Simulation summary

Calculations on Ca2Pt3InGa4 (space group P-4m2) with r2SCAN yield a number of electrons in occupied 4s states per Ga atom of 1.2, a normalized first moment of the occupied Ga 4s projected density of states about E_F of -6.77 eV, a number of electrons in occupied 4p states per Ga atom of 2.4 and a normalized first moment of the occupied Ga 4p projected density of states about E_F of -3.35 eV.
With r²SCAN+rVV10, we obtain for CsMgSbS3 (space group P2_1/m) a number of electrons in occupied 5p states per Cs atom of 6.0, a VBM-referenced center of mass of the occupied Cs 5p partial DOS of -7.91 eV, a number of electrons in occupied 5s states per Sb atom of 1.9, a VBM-referenced center of mass of the occupied Sb 5s partial DOS of -7.69 eV, a number of electrons in occupied 5p states per Sb atom of 2.3 and a number of electrons in occupied 3p states per S atom of 5.0.
Calculations on Y3Pd2Au (space group Cmmm) with r2SCAN yield a number of electrons in occupied 4d states per Y atom of 2.0, a normalized first moment of the occupied Y 4d projected density of states about E_F of -2.42 eV, a number of electrons in occupied 4d states per Pd atom of 9.3, a normalized first moment of the occupied Pd 4d projected density of states about E_F of -3.33 eV, a number of electrons in occupied 5d states per Au atom of 9.6 and a normalized first moment of the occupied Au 5d projected density of states about E_F of -5.24 eV.
With r2SCAN, we obtain for LaAu3In7 (space group R-3c) a number of electrons in occupied 5d states per La atom of 2.2, a normalized first moment of the occupied La 5d projected density of states about E_F of -2.20 eV, a number of electrons in occupied 4f states per La atom of 0.2, a normalized first moment of the occupied La 4f projected density of states about E_F of -1.60 eV, a number of electrons in occupied 5d states per Au atom of 9.5 and a normalized first moment of the occupied Au 5d projected density of states about E_F of -5.19 eV.
Calculations on Y3Pd12Bi (space group P4/mmm) with r2SCAN yield a number of electrons in occupied 4d states per Y atom of 2.0, a normalized first moment of the occupied Y 4d projected density of states about E_F of -2.82 eV, a number of electrons in occupied 4d states per Pd atom of 9.3, a normalized first moment of the occupied Pd 4d projected density of states about E_F of -2.67 eV, a number of electrons in occupied 6s states per Bi atom of 1.7 and a normalized first moment of the occupied Bi 6s projected density of states about E_F of -11.36 eV.
With r²SCAN+rVV10, we obtain for Ag6ReBr12 (space group R-3) a number of electrons in occupied 4d states per Ag atom of 9.8, a normalized first moment of the occupied Ag 4d projected density of states about E_F of -2.79 eV, a number of electrons in occupied 5d states per Re atom of 5.2, a normalized first moment of the occupied Re 5d projected density of states about E_F of -3.27 eV, a number of electrons in occupied 4p states per Br atom of 5.4 and a normalized first moment of the occupied Br 4p projected density of states about E_F of -2.72 eV.
With r²SCAN+rVV10, we obtain for BaAg2Bi2 (space group I4/mmm) a number of electrons in occupied 5p states per Ba atom of 6.0, a normalized first moment of the occupied Ba 5p projected density of states about E_F of -14.33 eV, a number of electrons in occupied 4d states per Ag atom of 9.9, a normalized first moment of the occupied Ag 4d projected density of states about E_F of -5.01 eV, a number of electrons in occupied 6s states per Bi atom of 1.8 and a normalized first moment of the occupied Bi 6s projected density of states about E_F of -11.29 eV.
With r²SCAN+rVV10, we obtain for CsK2Ag3P2 (space group R-3m) a number of electrons in occupied 5p states per Cs atom of 6.0, a VBM-referenced center of mass of the occupied Cs 5p partial DOS of -9.30 eV, a number of electrons in occupied 3p states per K atom of 6.0, a VBM-referenced center of mass of the occupied K 3p partial DOS of -14.47 eV, a number of electrons in occupied 4d states per Ag atom of 9.8 and a VBM-referenced center of mass of the occupied Ag 4d partial DOS of -4.22 eV.
Calculations on Ti2Cu2AuZn2 (space group R-3m) with r2SCAN yield a number of electrons in occupied 3d states per Zn atom of 9.9 and a normalized first moment of the occupied Zn 3d projected density of states about E_F of -7.82 eV.
With r2SCAN, we obtain for Mg3Ni2Zn (space group Fd-3m) a number of electrons in occupied 3d states per Ni atom of 9.1, a normalized first moment of the occupied Ni 3d projected density of states about E_F of -1.62 eV, a number of electrons in occupied 3d states per Zn atom of 10 and a normalized first moment of the occupied Zn 3d projected density of states about E_F of -7.36 eV.
With r2SCAN, we obtain for Rb3La2InO6 (space group C2/m) a number of electrons in occupied 4p states per Rb atom of 5.9, a VBM-referenced center of mass of the occupied Rb 4p partial DOS of -10.08 eV, a number of electrons in occupied 5d states per La atom of 1.2, a VBM-referenced center of mass of the occupied La 5d partial DOS of -1.58 eV, a number of electrons in occupied 4f states per La atom of 0.2 and a VBM-referenced center of mass of the occupied La 4f partial DOS of -0.64 eV.
Calculations on Sr6Ga2RuO12 (space group C2/m) with r2SCAN yield a number of electrons in occupied 2p states per O atom of 5.1 and a VBM-referenced center of mass of the occupied O 2p partial DOS of -1.95 eV.